{"compound": "La2NiSnO6", "space_group": "P21/c, #14", "system": "no spin", "method": "PBEsol+U", "remark": "doubtful: it includes the strain energy of another functional's geometry", "energy with respect to the ferromagnetically initialized state [meV per Ni atom]": 2163}
{"compound": "Ni", "space_group": "Fm-3m, #225", "system": "no spin", "method": "r²SCAN", "remark": "doubtful: it includes the strain energy of another functional's geometry", "energy with respect to the ferromagnetically initialized state [meV per Ni atom]": 108.0}
{"compound": "Pd4Ni3", "space_group": "R-3m", "system": "spins alternating (11-20) planes", "method": "PW91", "remark": "doubtful: it includes the strain energy of another functional's geometry", "energy with respect to the ferromagnetically initialized state [meV per Ni atom]": 90.10}
{"compound": "Ni3TeO6", "space_group": "R3, #146", "system": "no spin", "method": "PBE+U", "remark": "doubtful: it includes the strain energy of another functional's geometry", "energy with respect to the ferromagnetically initialized state [meV per Ni atom]": 1563}
{"compound": "Pd3Ni4", "space_group": "R-3m, #166", "system": "no spin", "method": "WC", "remark": "doubtful: it includes the strain energy of another functional's geometry", "energy with respect to the ferromagnetically initialized state [meV per Ni atom]": 72.15}
{"compound": "trirutile-type NiTa2O6", "system": "spins alternating (001) planes", "method": "revTPSS", "remark": "doubtful: it includes the strain energy of another functional's geometry", "energy with respect to the ferromagnetically initialized state [meV per Ni atom]": 2.04}
{"compound": "AuNi2", "space_group": "I4/mmm", "system": "no spin", "method": "GGA-PBE", "energy with respect to the ferromagnetically initialized state [meV per Ni atom]": 29.44}
{"compound": "PtNi3", "space_group": "C2/m", "system": "no spin", "method": "PW91", "remark": "doubtful: it includes the strain energy of another functional's geometry", "energy with respect to the ferromagnetically initialized state [meV per Ni atom]": 53.97}